| Formula | System | Method | Remark | Result |
|---|---|---|---|---|
| anatase cell of 16 TiO2 units with Sc occupying 3 of the Ti sites and 1 of the interstitial sites | space group P1, lowest-energy configuration sampled, fully relaxed at zero pressure, a ≤ b in the parent anatase frame, single domain, strain held fixed, 0 K | r2SCAN+rVV10 with PBEsol's Born charges and ε∞ | this method missed its lab check; the cell is polar, so this may be a frozen ferroelectric's response | mean static permittivity 61.1; static permittivity along a 85.6; static permittivity along b 75.1; static permittivity along c 22.6 |
| lead-doped Hf0.5Zr0.5O2, monoclinic P21/c polymorph, 9.38% cation-site substitution, 4.69% of O sites vacant as compensation | σ = 0, single SQS configuration, Zr15Hf14Pb3O61 | HSE06 | - | mean static permittivity (at fixed strain) 21.0; lowest principal static permittivity (at fixed strain) 18.5; middle principal static permittivity (at fixed strain) 21.1; highest principal static permittivity (at fixed strain) 23.4 |
| tetragonal (P42/nmc) ZrO2 | clamped to the polar phase's (001) plane at +1% biaxial strain, in its own lowest orientation | PBEsol | the same calculation in r2SCAN+rVV10 missed its lab check | mean static permittivity (at fixed strain) 70.7; static permittivity normal to the film (at fixed strain, with its fourfold axis in the film's plane) 92.0; lowest principal static permittivity (at fixed strain) 18.6; middle principal static permittivity (at fixed strain) 92.0; highest principal static permittivity (at fixed strain) 101.5 |
| gallium-doped ZrO2, monoclinic P21/c polymorph, 6.25% cation-site substitution, 1.56% of O sites vacant as compensation | epitaxial constraint: polar phase (001), biaxial strain +3%, orientation of lowest energy for this phase, 1 SQS, Zr30Ga2O63 | r2SCAN | not checked against measurements | mean static permittivity (at fixed strain) 20.1; static permittivity normal to the film (at fixed strain, with its long axis in the film's plane and its twofold axis in the film's plane) 21.9; mean optical permittivity 4.76; lowest principal static permittivity (at fixed strain) 17.1; middle principal static permittivity (at fixed strain) 20.7; highest principal static permittivity (at fixed strain) 22.3 |
| monoclinic (P21/c) ZrO2 with Se on 1.56% of the anion sites | Zr32O63Se supercell, cell shape and volume relaxed to zero stress | PBEsol | - | mean static permittivity (at fixed strain) 21.8; lowest principal static permittivity (at fixed strain) 17.6; middle principal static permittivity (at fixed strain) 22.6; highest principal static permittivity (at fixed strain) 25.1 |
| HfO2:Mg (Pca2₁, 3.12% cation-site substitution, 1.56% of O sites vacant for charge balance) | (001) film, biaxial strain ε = +2%, one quasi-random cation arrangement in a Hf31MgO63 cell | r2SCAN+rVV10 | not checked against measurements | mean static permittivity (at fixed strain) 22.9; static permittivity normal to the film (at fixed strain) 23.5; mean optical permittivity 4.65; static permittivity along the long axis a (at fixed strain) 19.7; static permittivity along b (at fixed strain) 25.6; static permittivity along the polar axis c (at fixed strain) 23.5 |
| HfO2:Er (Pca2₁, 6.25% cation-site substitution, 1.56% of O sites vacant for charge balance) | (111) film, biaxial strain ε = 0%, one quasi-random cation arrangement in a Hf30Er2O63 cell | r2SCAN | not checked against measurements | mean static permittivity (at fixed strain) 21.6; static permittivity normal to the film (at fixed strain) 21.4; mean optical permittivity 4.65; static permittivity along the long axis a (at fixed strain) 19.1; static permittivity along b (at fixed strain) 23.2; static permittivity along the polar axis c (at fixed strain) 22.7 |
| polar orthorhombic Hf0.5Zr0.5O2 whose cation sites are 3.12% La and 3.12% Al, with 1.56% of the O sites vacant to compensate | σ = 0, single SQS configuration, Hf15Zr15LaAlO63 | LDA | - | mean static permittivity (at fixed strain) 23.1; static permittivity along the long axis a (at fixed strain) 20.8; static permittivity along b (at fixed strain) 24.2; static permittivity along the polar axis c (at fixed strain) 24.3 |
| Nb,N-codoped monoclinic ZrO2 (P21/c) with Nb on 3.12% of cation sites and N on 1.56% of anion sites | σ = 0, single SQS configuration, Zr31NbO63N | HSE06 | - | mean static permittivity (at fixed strain) 19.8; lowest principal static permittivity (at fixed strain) 16.3; middle principal static permittivity (at fixed strain) 20.8; highest principal static permittivity (at fixed strain) 22.2 |
| gadolinium-doped tetragonal HfO2 (space group P42/nmc) with Gd on 6.25% of its cation sites and compensating vacancies on 1.56% of its O sites | epitaxial constraint: polar phase (001), biaxial strain +3%, orientation of lowest energy for this phase, 1 SQS, Hf30Gd2O63 | PBEsol | the same calculation in r2SCAN+rVV10 missed its lab check; the tetragonal cell is distorted, and is tetragonal only on average | mean static permittivity (at fixed strain) 28.3; static permittivity normal to the film (at fixed strain, with its fourfold axis in the film's plane) 28.3; lowest principal static permittivity (at fixed strain) 18.2; middle principal static permittivity (at fixed strain) 28.0; highest principal static permittivity (at fixed strain) 38.6 |
| lanthanum-doped tetragonal Hf0.5Zr0.5O2 (space group P42/nmc) with La on 6.25% of its cation sites and compensating vacancies on 1.56% of its O sites | epitaxial constraint: polar phase (111), biaxial strain +1%, orientation of lowest energy for this phase, 1 SQS, Hf15Zr15La2O63 | r2SCAN+rVV10 | this method missed its lab check; the tetragonal cell is distorted, and is tetragonal only on average | mean static permittivity (at fixed strain) 33.9; static permittivity normal to the film (at fixed strain, with its fourfold axis at about 55° to the film's normal) 28.9; lowest principal static permittivity (at fixed strain) 21.0; middle principal static permittivity (at fixed strain) 35.0; highest principal static permittivity (at fixed strain) 45.6 |
| polar Pca2₁ orthorhombic Hf0.5Zr0.5O2 | (111) film, biaxial strain ε = +2%, one quasi-random cation arrangement in a Hf16Zr16O64 cell | PBEsol | not checked against measurements | mean static permittivity (at fixed strain) 26.9; static permittivity normal to the film (at fixed strain) 25.2; mean optical permittivity 5.32; static permittivity along the long axis a (at fixed strain) 22.6; static permittivity along b (at fixed strain) 29.8; static permittivity along the polar axis c (at fixed strain) 28.1 |
| magnesium-doped tetragonal Hf0.5Zr0.5O2 (space group P42/nmc) with Mg on 3.12% of its cation sites and compensating vacancies on 1.56% of its O sites | epitaxial constraint: polar phase (001), biaxial strain -3%, orientation of lowest energy for this phase, 1 SQS, Zr16Hf15MgO63 | r2SCAN+rVV10 | this method missed its lab check | mean static permittivity (at fixed strain) 42.5; static permittivity normal to the film (at fixed strain, with its fourfold axis along the film's normal) 18.0; lowest principal static permittivity (at fixed strain) 18.0; middle principal static permittivity (at fixed strain) 48.4; highest principal static permittivity (at fixed strain) 61.2 |
| rutile TiO2 with 1 Dy for Ti and 1 Ta for Ti in 8 formula units | lowest arrangement found, stress-free, space group Cm, the ideal rutile cell's axes a ≤ b, single domain at 0 K and fixed strain | LDA | the same calculation in r2SCAN+rVV10 missed its lab check; the cell is polar, so this may be a frozen ferroelectric's response; its symmetry isn't settled; undoped rutile TiO2 comes out much too soft | mean static permittivity 114; static permittivity along a 121; static permittivity along b 121; static permittivity along c 98.2 |
| P21/c ZrO2 with 3.12% of the cations replaced by Ti | σ = 0, single SQS configuration, Zr31TiO64 | PBEsol | - | mean static permittivity (at fixed strain) 21.2; lowest principal static permittivity (at fixed strain) 17.2; middle principal static permittivity (at fixed strain) 22.2; highest principal static permittivity (at fixed strain) 24.4 |
| tetragonal (P42/nmc) Hf0.5Zr0.5O2 with Mg on 9.38% of the cation sites and compensating vacancies on 4.69% of the O sites | stress-free, one quasi-random Zr15Hf14Mg3O61 cell | PBEsol | the same calculation in r2SCAN+rVV10 missed its lab check | mean static permittivity (at fixed strain) 34.6; lowest principal static permittivity (at fixed strain) 21.6; middle principal static permittivity (at fixed strain) 39.3; highest principal static permittivity (at fixed strain) 43.0 |